First-principles data

Task: estimate the HSE06 on r²SCAN geometries result for a Ga atom (bonded to 4 O; 3.59 Å from the defect) at an O vacancy holding one H (charge +1; as H on metal; the missing O was bonded to 1 In and 3 Zn; nearest metals Zn at 1.9 Å, Zn at 2.0 Å, In at 2.0 Å, Zn at 2.8 Å and Zn at 3.3 Å) in amorphous InGaZnO4 (remark: such values missed their lab check; a learned potential made the glass; includes a lasting rearrangement of the glass).
Answer: quadrupole interaction constant C_Q of the ⁷¹Ga nucleus 16.9 MHz